Simulation summary

Q: What does r²SCAN+rVV10//rev-vdW-DF2 give for the reaction Mo(PhEt)* → Mo* + PhEt* on Mo(111) (PhEt: ethylbenzene) (remark: this method puts whole depositions too far uphill)?
A: The reaction energy with each species adsorbed separately is 0.53 eV.